With DFT-r2SCAN, we obtain for Zn2ZrGeN4 (P-3m1, no. 164) a volume of 11 Å³/atom.